r²SCAN+rVV10 predicts that tetrakis(dimethylamido)hafnium adsorbed on a full inhibitor layer of (dimethylamino)trimethylsilane (bound by SiMe3(NMe2) → SiC5H14N* + ½ H2; 2.0 per nm²) on clean W(110) (1.48 nm² cell) has a nearest-neighbour distance from the molecule's Hf to inhibitor H of 3.25 Å, a precursor Hf height above the top non-hydrogen atom of the undisturbed layer of 2.4 Å and a total Bader charge of the adsorbed molecule of 0.00 e.